polar orthorhombic HfO2 [Pca21, orthorhombic], Zr on the Hf site complexed with Sc on the Hf site, charge 0, spin 1/2, about C1 symmetry, nucleus: Hf with 7 O at 2.02 to 2.25 Å, 2.25 Å from the atom with the most spin
functional: PBEsol on HSE06 geometries
remark: the electron may be partly the host's own
spin density integrated over the atom's Voronoi cell: -0.009 electrons

gaseous TeMe(SMe), name: (methanethiolato)(methyl)tellurium
functional: binary-encounter-Bethe (BEB) theory on G0W0 levels//ωB97X-D3(BJ)
remark: not checked against measurements
⟨σ_ion v⟩ for Maxwellian electrons at kT_e = 2 eV: 1.1e-15 m³/s
⟨σ_ion v⟩ for Maxwellian electrons at kT_e = 3 eV: 6.7e-15 m³/s
⟨σ_ion v⟩ for Maxwellian electrons at kT_e = 5 eV: 3.4e-14 m³/s
⟨σ_ion v⟩ for Maxwellian electrons at kT_e = 10 eV: 1.4e-13 m³/s

w-ZnO:Co with Co at 33.3% of cation sites, unstressed, disorder represented by a single Zn32Co16O48 quasirandom cell
functional: DFT (r2SCAN)
remark: not checked against measurements; an electronic state is unsure
a lattice parameter: 3.236 Å
unit-cell edge c: 5.209 Å

second TS of Si-N bond scission by H3PO4 in aqueous solution (SiF3-NHSiH3 cluster model of silicon nitride), 4 further explicit waters, etchant at 1 mol/L, associative path; at this point: H transfer
functional: B3LYP-D4/C-PCM
Si-N bond distance (bond to the leaving group): 1.791 Å
magnitude of the imaginary wavenumber: 982 1/cm

free-standing fluorite (Fm-3m) CeO2(100) slab with 4 cation layers, no adsorbates
functional: one-shot HSE06 on r²SCAN+rVV10 orbitals and geometries
remark: not checked against measurements; one-shot gaps come out too wide in this compound; the k-mesh can miss a band edge
E_vac − E_CBM averaged over both faces: 3.50 eV
calculated band gap (counting any surface states): 4.19 eV

amorphous In-Ga oxide (In:Ga = 1:2), O atom (bonded to 3 In and 1 Ga; 2.73 Å from the defect) at an O vacancy holding one H (charge +1; as H on metal; the missing O was bonded to 1 In and 2 Ga; nearest metals Ga at 1.7 Å, In at 2.0 Å, Ga at 2.6 Å, Ga at 3.3 Å and In at 3.4 Å)
functional: LAK on r²SCAN geometries
remark: such values missed their lab check; a learned potential made the glass
¹⁷O quadrupole coupling C_Q (eQV_zz/h): -3.03 MHz

W_Hf defect near the interface between amorphous HfO2 and the amorphous SiO2 beneath it, a-HfO2 side, 0.3 Å from interface 2, site with 7 O nearest neighbors
functional: hybrid DFT (HSE06)
remark: one site in one model; includes a wider rearrangement of the stack; not converged with the cell's size; this method missed its lab check
E − EV of amorphous HfO2 for the vertical -2 → -3 transition: 5.49 eV
structural relaxation energy after vertical charging, q = -2 to q = -3: 1.13 eV
E − EV of amorphous HfO2 for the vertical -3 → -2 transition: 3.20 eV
structural relaxation energy after vertical charging, q = -3 to q = -2: 1.15 eV
mass-weighted structural difference between the equilibrium geometries in charge states -2 and -3: 3.2 amu^½ Å

AlCl3* dissociation into AlCl2* and Cl* on Al-terminated Al3Ta(110) with 15.1 preadsorbed F atoms per nm², simulation cell of 1.4 nm² in the surface plane
functional: r²SCAN+rVV10//rev-vdW-DF2
remark: the same calculation in rev-vdW-DF2 missed its lab check on clean surfaces' barriers; the surface itself rearranges; counts from the reactant's rearranged layer; the search may have missed a lower arrangement of the layer; may include a further rebuilding of the surface; it binds differently on the clean surface
coverage-induced shift of the transition-state energy from its clean-surface value, both relative to the gas phase: 0.38 eV

hexagonal GaN, Si on the Ga site complexed with Mn on the Ga site, charge 0, spin 5/2, about Cs symmetry, nucleus: Ga with 4 N at 1.90 to 1.96 Å, 3.19 Å from the atom with the most spin, mean of 2 alike
functional: hybrid DFT (HSE06)
⁶⁹Ga quadrupolar coupling constant CQ: -11.3 MHz
asymmetry parameter η: 0.37
spin density integrated over the atom's Voronoi cell: 0.010 electrons
site-projected net spin of s character (PAW sphere): 0.002 electrons
p-orbital spin population in the atom's PAW sphere: 0.003 electrons
integrated d spin density inside the atomic PAW sphere: 0.003 electrons

Si4O5N2 layer on the (001) surface of silicon, added O atom (bonded to 2 Si at 1.59 to 1.65 Å with an angle of 120°; 0.5 Å into the Si from the interface) at interstitial O (charge 0; 0.5 Å into the Si from the interface) in a stack
functional: HSE06 ΔSCF
remark: atoms' shifts narrowly missed their lab check; one small model of the interface; includes this model's interface dipole
O 1s CLS vs. mean BE inside defect-free a-Si4O5N2: -0.83 eV

one chlorine atom on free-standing monolayer hexagonal BN with a Stone–Wales defect, relaxed defect has out-of-plane asymmetry, one face labeled upper, at the transition state for passing through it
functional: rev-vdW-DF2 on r²SCAN+rVV10 geometries
remark: bonds of the sheet break open; new bonds form within the sheet; the guest pulls one of the sheet's atoms from its place; the atom heals the defect
total spin magnetic moment: 1 μ_B

alpha-Al2O3 [R-3c], Se on O's site, charge +4, Se relaxed off the site, like an interstitial beside a vacancy, no free-carrier scattering, 1e20 defects/cm³, 300 K, relaxation-time approximation
functional: HSE06 (partly with r²SCAN force constants) + T-matrix and Boltzmann transport
remark: the same calculation in r2SCAN missed its lab check on dopants that give free carriers; the defect's scattering is probably a little low
phonon frequency at 50% cumulative lattice thermal conductivity: 3.5 THz
MFP below which phonons contribute 50% of the lattice thermal conductivity: 54 nm